Computed values

Compound  System  Theory  Remark  Average Hf–ligand bond length [Å]  d$_{min}$ of Hf bonds [Å]  ECoN(Hf)  Maximum atomic displacement of Hf relative to its ideal position [Å]  Maximum atomic displacement of O relative to its ideal position [Å]
perovskite CaTiO$_{3}$ with 2 Ca replaced by Ba and 2 Ti by Hf in a supercell of 8 formula units  one quasi-random cell, stress-free, space group Cc  r2SCAN+rVV10  not checked against measurements  2.061  2.020  6  0.11  0.54